Calculated properties

[r2SCAN+U] monoclinic Na2CdMoF8 (space group C2/m, no. 12): net moment = 0.17 μB per atom
[r2SCAN meta-GGA] Pt6GaSn (space group I-42m): absorption of a small sphere in water (400 to 700 nm) = 9.5 μm²/μm³, absorption of a small sphere in water (700 to 1350 nm) = 2.3 μm²/μm³
[r2SCAN meta-GGA] tetragonal Ti5Rh3 (space group P4/mmm, no. 123): elastic constant (C11) = 248 GPa, elastic constant (C12) = 153 GPa, elastic constant (C13) = 141 GPa, elastic constant (C33) = 237 GPa, elastic constant (C44) = 82.9 GPa, elastic constant (C66) = 79.9 GPa
[r2SCAN+U shifted to the HSE06 gap] trigonal Rb3Pb2NiF9 (space group P-3m1, no. 164): refractive index at 589 nm (across c) = 1.64, refractive index at 589 nm (along c) = 1.65
[HSE06 hybrid DFT] orthorhombic AgCrHfS4 (space group Imma, no. 74): calculated least direct gap = 1.62 eV, calculated band gap with spin-orbit coupling = 1.61 eV
[r2SCAN meta-GGA] hexagonal YPdPtIn (space group P-6m2, no. 187): states at Fermi level with spin-orbit coupling = 0.59 per eV per atom
[r2SCAN meta-GGA] orthorhombic MgB12C2: shear modulus = 227 GPa, Young's modulus = 514 GPa, Poisson ratio = 0.13, density = 2.72 g/cm³, hydrostatic bulk modulus = 234 GPa, universal anisotropy index = 0.20
[r2SCAN meta-GGA] hexagonal Ba4SrIn6 (space group P-6m2, no. 187): elastic constant (C11) = 50.6 GPa, elastic constant (C12) = 15.9 GPa, elastic constant (C13) = 16.7 GPa, elastic constant (C33) = 58.9 GPa, elastic constant (C44) = 7.7 GPa
[r2SCAN meta-GGA] triclinic Ca4MnN4 (space group P-1, no. 2): elastic constant (C45) = -13.8 GPa, elastic constant (C46) = 1.5 GPa, elastic constant (C56) = -2.3 GPa
[r2SCAN meta-GGA] orthorhombic Sr4Pt3Au (space group Pmm2, no. 25): interband ε2 (3 eV) = 10, interband ε2 (5 eV) = 4.9
[r2SCAN meta-GGA] rhombohedral Y3Ni8Zn (space group R3m, no. 160): width of hyperbolic range = 0.00 eV, mean interband ε2 from 800 to 2500 nm = 50
[r2SCAN+rVV10] triclinic C16H13NO (space group P-1, no. 2): mean Bader charge (C) = 0.09 e, mean Bader charge (H) = 0.09 e, mean Bader charge (O) = -1.26 e, mean Bader charge (N) = -1.37 e
[r2SCAN+rVV10] monoclinic Rb2YPuTe4 (space group P2/m, no. 10): energy of formation = -1.56 eV per atom
[r2SCAN+rVV10] trigonal CsCaTmCl6 (space group P312, no. 149): field gradient Vzz (Cs) = -3.11 ×10²¹ V/m², field gradient's asymmetry (Cs) = 0.00, quadrupole coupling size (Cs) = 0.258 MHz, highest NQR line (Cs) = 0.055 MHz, field gradient Vzz (Ca) = 0.32 ×10²¹ V/m², field gradient's asymmetry (Ca) = 0.00
[r2SCAN meta-GGA] Ba2IrPtAl4 (space group Amm2): electrons per atom (filled shells, Ba 5p) = 6.0, band centre from the Fermi level (filled shells, Ba 5p) = -13.89 eV, electrons per atom (filled shells, Ir 5d) = 8.3, band centre from the Fermi level (filled shells, Ir 5d) = -2.76 eV, electrons per atom (filled shells, Pt 5d) = 9.1, band centre from the Fermi level (filled shells, Pt 5d) = -3.90 eV
[r2SCAN+rVV10] cubic BaSr3Sb3 (space group P2_13, no. 198): quadrupole coupling size (Sb) = 62.3 MHz, highest NQR line (Sb) = 17.9 MHz
[r2SCAN meta-GGA] orthorhombic LaYPdPt (space group Amm2, no. 38): permittivity at 633 nm (ε1) = 4.2, permittivity at 633 nm (ε2) = 15
[r2SCAN+U] monoclinic Bi2NiSnO6 (space group P2_1/c, no. 14): electrons per atom (filled shells, Bi 6s) = 1.8, band centre from the valence band top (filled shells, Bi 6s) = -8.34 eV, electrons per atom (filled shells, Bi 6p) = 1.3, band centre from the valence band top (filled shells, Bi 6p) = -3.91 eV, electrons per atom (filled shells, Ni 3d) = 8.2, band centre from the valence band top (filled shells, Ni 3d) = -3.01 eV
[r2SCAN meta-GGA] Sc2Ti2N3 (space group C2/m): permittivity at 633 nm (ε1) = 4.8, permittivity at 633 nm (ε2) = 14
[r2SCAN meta-GGA] orthorhombic V2CuZn (space group Pmma, no. 51): elastic constant (C11) = 215 GPa, elastic constant (C12) = 171 GPa, elastic constant (C13) = 117 GPa, elastic constant (C22) = 240 GPa, elastic constant (C23) = 75.4 GPa, elastic constant (C33) = 277 GPa
[r2SCAN meta-GGA] VFe4Pd5 (space group P4/mmm): plasma frequency = 4.51 eV, rms Fermi velocity = 3.86 ×10⁵ m/s, resistivity times mean free path = 10.1 ×10⁻¹⁶ Ω m², lowest plasma frequency = 2.83 eV, highest plasma frequency = 5.15 eV, resistivity times mean free path along best axis = 7.62 ×10⁻¹⁶ Ω m²
[r2SCAN shifted to the HSE06 gap] monoclinic ordered AgTe0.5S0.5 (space group P2_1, no. 4): refractive index at 589 nm (at 19° from c) = 3.60, refractive index at 589 nm (at 26° from a) = 3.76, refractive index at 589 nm (along b) = 4.42
[r2SCAN meta-GGA] tetragonal La4MgAg (space group P4/mmm, no. 123): energy of formation = -0.13 eV per atom
[r2SCAN meta-GGA] NaCaGeO3(OH) (space group P21): mean electron mass = 0.45 electron masses
[r2SCAN meta-GGA] orthorhombic AgZn4 (space group Immm, no. 71): states at the Fermi level = 0.25 per eV per atom
[r2SCAN meta-GGA] orthorhombic Rh3Ir5 (space group Pmm2, no. 25): states at Fermi level with spin-orbit coupling = 0.99 per eV per atom, cohesive energy with spin-orbit coupling = 5.99 eV/atom
[r2SCAN meta-GGA] La8AuIn2 (space group C2/m): energy of formation = -0.42 eV per atom
[r2SCAN+U] rhombohedral In2AlCrO6 (space group R3, no. 146): electron density of states mass = 0.24 m_e, effective density of conduction states at 300 K = 2.9e+18 per cm³, distance to the next conduction band of its spin = 1.49 eV, distance to the conduction bottom of the other spin = 0.06 eV, hole mass = 3.5 m_e, hole density of states mass = 4.9 m_e
[r2SCAN meta-GGA] tetragonal PdCrTiO6 (space group P4_2nm, no. 102): largest spin moment within a sphere = 1.63 μB, best other order less best altermagnet = -11 meV per magnetic atom
[r2SCAN meta-GGA] orthorhombic HfCoRhCu (space group Pmmm, no. 47): interband ε2 (3 eV) = 22, interband ε2 (5 eV) = 8.8
[r2SCAN meta-GGA] hexagonal Pb7Cl2F12 (space group P-6, no. 174): r2SCAN gap without the coupling = 4.68 eV
[HSE06 hybrid DFT] hexagonal HgPa2F9 (space group P6/mmm, no. 191): sizes of the largest moments within atomic spheres (Pa) = 0.41 μB